ordered ZnS0.5Se0.5 [P3m1] by PET-OMAD-S (machine-learned potential) => volume 20.8 Å³/atom
RuPt [P4/mmm], under biaxial strain of +1.6% in the (001) plane by WC (remark: doubtful) => energy relative to the unstrained cell 9.692 meV/atom
ordered CdSe0.75Te0.25 [P3m1], under biaxial strain of +1.2% in the (0001) plane by DFT-LDA => volume 29.2 Å³/atom
ordered Hf0.5Ti0.5C [P4/mmm] by GGA-PBEsol => bulk modulus 255 GPa
FePtPd [Imm2], in the FePtNi lattice by GGA-PBE => mean distance to the nearest neighbour 2.601 Å, mean distance from the Pd site to its 12 nearest neighbours 2.645 Å
rocksalt potassium fluoride, under biaxial strain of +1.2% in the (111) plane by PBE0 => calculated smallest direct gap 8.665 eV; vs measured: unstrained KF (NaCl structure, Fm-3m): band gap = 10.72 eV
ordered W0.5Mo0.5Se2, 2D form by PET-OMat-S (machine-learned potential) (remark: without LO-TO splitting) => highest zone-center phonon frequency 332 cm-1
Zr6Al2CO [C2/m], -1.2% biaxial strain in the (001) plane by GGA-PBEsol => lattice constant a 11.26 Å, lattice constant b 3.329 Å, lattice constant c 9.060 Å, density 6.154 g/cm³, mean distance to the nearest neighbour 2.377 Å, shortest distance from C to its first shell of neighbours 2.256 Å
Ru5Ni3 [Pmm2] by GGA-PBEsol => lattice constant a 2.650 Å, lattice constant b 4.126 Å, lattice constant c 9.052 Å, density 11.43 g/cm³, mean distance to the nearest neighbour 2.555 Å, shortest distance from Ni to its first shell of neighbours 2.542 Å
CuCo5S8 [F-43m], under biaxial strain of +0.5% in the (111) plane by GGA-PBEsol => volume 14.1 Å³/atom
Ba2AsVO6 [Pm], in the Ba2SbVO6 lattice by HSE (remark: doubtful: the k-mesh, or the interpolation on it, may be too coarse) => net magnetic moment 0.08 μB/atom
Mg2YNbO6 [Cc] by GGA-PBEsol (remark: doubtful: it includes the strain energy of another functional's geometry) => formation energy -2.90 eV/atom